Compound  Space group  Case  Theory  Bader charge of the Ba atom (defect charge +4) [e]  Bader charge of the Ba atom (defect charge 0) [e]  Bader charge of the Ba atom (defect charge -2) [e]
hafnium zirconate  P-1  barium-for-zirconium substitution (BaZr), alloy with ordered site occupancies  r2SCAN  1.60  1.56  1.52